Computed values

WSiO4 (Pmmm), Pmm2 order with 50% unlike pairs by LAK → near-Fermi-level density of states (DOS, window half-width ≈ 0.4 eV) 0.287 states/eV per atom